Calculated properties

PBEsol, with HSE06's band energies run on GeSi₇C₈ (#25), carriers: holes finished: HSE06 valence-band density-of-states mass = 1.76 mₑ
PBEsol, with HSE06's band energies run on MoO3 (R3c), carriers: holes finished: HSE06 valence-band density-of-states mass = 5.24 mₑ